DFT results

With DFT-r2SCAN, we obtain for O13Pb3Sb2Ta2 (space group Cm) a net spin moment of 0.00 μ_B/atom. Calculations on inverse spinel magnesium indium oxide (space group Imma) with DFT-r2SCAN yield a net spin moment of 0.00 μ_B/atom.